Relaxed structures from a DFT study of the reaction AlH3(N(CH3)3)* → AlH2(N(CH3)3)* + H* on Al-terminated RuAl(100) precovered with 7.4 CO per nm²

They can include metastable forms and reference structures, such as a clean host or a free molecule. Learned potentials proposed many of the starting structures, and made any amorphous part.

A slab (Al48C8O8Ru36), relaxed in rev-vdW-DF2 with the first 48 atoms held:
100
Lattice="10.7907 0 0 -4.1503 9.9606 0 0 0 27.5" pbc="T T F"
Al 0 0 6
Al 4.15 0.83 6
Al 8.3 1.66 6
Al 1.66 2.49 6
Al 5.81 3.32 6
Al -0.83 4.15 6
Al 3.32 4.98 6
Al 7.471 5.81 6
Al 0.83 6.64 6
Al 4.98 7.471 6
Al -1.66 8.3 6
Al 2.49 9.131 6
Ru 2.075 0.415 7.496
Ru 6.225 1.245 7.496
Ru -0.415 2.075 7.496
Ru 3.735 2.905 7.496
Ru 7.886 3.735 7.496
Ru 1.245 4.565 7.496
Ru 5.395 5.395 7.496
Ru -1.245 6.225 7.496
Ru 2.905 7.056 7.496
Ru 7.055 7.886 7.496
Ru 0.415 8.716 7.496
Ru 4.565 9.546 7.496
Al 0 0 8.993
Al 4.15 0.83 8.993
Al 8.3 1.66 8.993
Al 1.66 2.49 8.993
Al 5.81 3.32 8.993
Al -0.83 4.15 8.993
Al 3.32 4.98 8.993
Al 7.471 5.81 8.993
Al 0.83 6.64 8.993
Al 4.98 7.471 8.993
Al -1.66 8.3 8.993
Al 2.49 9.131 8.993
Ru 2.075 0.415 10.489
Ru 6.225 1.245 10.489
Ru -0.415 2.075 10.489
Ru 3.735 2.905 10.489
Ru 7.886 3.735 10.489
Ru 1.245 4.565 10.489
Ru 5.395 5.395 10.489
Ru -1.245 6.225 10.489
Ru 2.905 7.056 10.489
Ru 7.055 7.886 10.489
Ru 0.415 8.716 10.489
Ru 4.565 9.546 10.489
Al 0 0.006 11.976
Al 4.151 0.838 11.967
Al 8.31 1.671 11.986
Al 1.655 2.489 11.977
Al 5.816 3.333 11.986
Al -0.836 4.138 11.986
Al 3.325 4.981 11.977
Al 7.462 5.799 11.986
Al 0.829 6.632 11.967
Al 4.981 7.464 11.976
Al -1.667 8.296 11.967
Al 2.497 9.135 11.967
Ru 2.066 0.421 13.495
Ru 6.236 1.261 13.504
Ru -0.408 2.07 13.544
Ru 3.732 2.923 13.505
Ru 7.886 3.735 13.549
Ru 1.248 4.547 13.506
Ru 5.389 5.4 13.544
Ru -1.256 6.209 13.504
Ru 2.914 7.049 13.495
Ru 7.038 7.881 13.502
Ru 0.415 8.716 13.503
Ru 4.583 9.55 13.502
Al 4.149 0.846 14.767
Al 0.831 6.625 14.767
Al -1.676 8.296 14.766
Al 2.506 9.136 14.766
Al 8.306 1.654 14.875
Al 1.671 2.486 14.874
Al 5.803 3.323 14.876
Al -0.823 4.148 14.876
Al 3.309 4.985 14.874
Al 7.465 5.817 14.875
Al 4.973 7.479 14.873
Al -4.143 9.952 14.873
C 8.292 1.453 16.885
C 1.904 2.353 16.873
C 5.674 3.251 16.891
C -0.697 4.214 16.891
C 3.082 5.118 16.873
C 7.474 6.012 16.886
C 4.735 7.673 16.866
C -3.905 9.763 16.867
O 8.3 1.36 18.034
O 2.017 2.291 18.018
O 5.616 3.235 18.041
O -0.641 4.226 18.042
O 2.973 5.18 18.019
O 7.462 6.101 18.035
O 4.619 7.772 18.009
O -3.79 9.666 18.01
